{"compound": "reaction Cu(hfac)(vtms)(g) + 1/2 SiH4(g) → Cu(s) + 1/2 SiH3OC(CF3)(CHC(CF3)(O))(g) + 1/2 Hhfac(g) + vtms(g)", "system": "Hhfac: hexafluoroacetylacetone (enol), hfac: hexafluoroacetylacetonate, vtms: vinyltrimethylsilane, SiC5H12", "method": "ωB97M-V with measured sublimation enthalpies", "remark": "this method missed its lab check", "ΔHr at 298 K [eV]": -0.22}
{"compound": "formation of TiSi2(s) + 9 TiCl4(g) + 10 SiF4(g) + 6 H2(g) from 10 TiF4(g) + 12 SiHCl3(g)", "method": "ωB97M(2) with measured sublimation enthalpies and rev-vdW-DF2's formation energy of the solid", "remark": "the same calculation in ωB97M-V missed its lab check", "ΔHr at 298 K [eV]": -12.51}
{"compound": "reaction ScCp2Cl(g) + 8/3 SiH3Cl(g) → ScSi(s) + 1/6 SiCl4(g) + 2 CpH(g) + 3/2 SiCl2(g) + 3 H2(g)", "method": "CCSD(T) with measured sublimation enthalpies and rev-vdW-DF2's formation energy of the solid", "ΔHr at 298 K [eV]": 4.08}
{"compound": "reaction 1/2 [RhCl(PF3)2]2(g) + 1/2 chd(g) → Rh(s) + 1/2 C6H6(g) + 2 PF3(g) + HCl(g)", "system": "chd: 1,3-cyclohexadiene", "method": "ωB97M-V with measured sublimation enthalpies", "remark": "this method missed its lab check", "ΔHr at 298 K [eV]": 0.52}
{"compound": "reaction Co(acac)2(g) + CH3CH(CH3)OH(g) → Co(s) + CH3C(CH3)O(g) + 4 C2H4(g) + 2 CO2(g)", "system": "acac: acetylacetonate", "method": "ωB97M-V with measured sublimation enthalpies", "remark": "this method missed its lab check", "ΔHr at 298 K [eV]": 2.57}
{"compound": "reaction WOF4(g) + 2 NH3(g) → W(s) + N2(g) + H2O(g) + 4 HF(g)", "method": "ωB97M(2) with measured sublimation enthalpies", "remark": "the same calculation in ωB97M-V missed its lab check", "ΔHr at 298 K [eV]": 2.89}